Q: What does LDA give for BaScInSi2 [Cmmm] (-2.4% biaxial strain in the (001) plane)?
A: The electronic DOS in a window of about ±0.2 eV centered on the Fermi energy is 0.580 states/eV per atom.

Q: What does PET-MAD-S 1.6 (machine-learned potential) give for CuGaSTe [R3m]?
A: The lowest ω_opt(Γ) (< 0 if imaginary) is 54.13 cm-1.